Calculated properties

* Li3P (P63/mmc): strained cells' stresses (r²SCAN+rVV10) longitudinal modulus, as AMSET was given it 91 GPa